DFT results

compound	space group	case	method	remark	result
HfZrO4 (HZO)	P21	chromium in an interstitial position, chemically ordered alloy	r²SCAN	this charge state isn't settled	shortest Cr–O bond length, q = +6 1.71 Å; shortest Cr–O bond length, q = +1 1.95 Å; shortest Cr–O bond length, q = 0 1.95 Å
Pb2ZrTiO6 (PZT 50/50)	R3m	chromium in an interstitial position	DD-RSH-CAM	-	shortest Cr–O bond length, q = +1 1.98 Å; shortest Cr–O bond length, q = 0 1.99 Å